| formula | case | method | remark | quadrupole coupling C_Q of ⁷¹Ga [MHz] | field-gradient asymmetry η |
|---|---|---|---|---|---|
| a-InGaZnO4 (cooling rate 3 K/ps) | Ga atom (bonded to 4 O at 1.81 to 1.88 Å) (the lower in coupling of 2 such), defect-free, quenched sample 5 | r2SCAN meta-GGA | such values missed their lab check; a learned potential made the glass | -17.2 | 0.56 |